Calculated properties

formula, space group, system, method, result
β-TaNO, -, "Cu_Ta center, 1 out of 8", PBEsol, total magnetic moment per cell 0.018 Bohr magnetons; maximum spin magnetic moment on a single atom 0.341 Bohr magnetons
monoclinic Y3Ni8Ga, #8, "Vac_Y⁰ center (next to 3 Ga, 12 Ni and 1 Y), 36-atom host supercell", HSE06, N(E) within ~0.4 eV of EF 0.502 states/eV per atom